ωB97M-V/SMD//B3LYP-D4 predicts that the SiGe model cluster SiH2(GeH3)-GeH3 at the first transition state of its silicon–germanium bond cleavage by HF in aqueous medium (6 further explicit waters, etchant at 1 mol/L, associative path; at this point: Si-F forms) has a Wiberg bond index (WBI) for the Si-Ge bond to the departing group of 0.86, an intrinsic atomic orbital partial charge on the central silicon atom of 0.48 e, a leaving Ge atom charge (IAO) of 0.08 e and a Wiberg bond index of the forming Si–F bond of 0.19.

ωB97M-V/SMD//B3LYP-D4 predicts that the first transition state in the aqueous oxidation of the Si-Ge bond of SiH3-GeH3 (a cluster model of SiGe) by H2O2 with F⁻ (3 further explicit waters, etchant at 1 mol/L, its parts already together, multistep oxidation; at this point: Si-O forms and 2 H transfers) has a Wiberg bond index (WBI) for the Si-Ge bond to the departing group of 0.99, an intrinsic atomic orbital partial charge on the central silicon atom of 0.50 e, a leaving Ge atom charge (IAO) of 0.20 e and a Wiberg bond index of the forming Si–O bond of 0.18.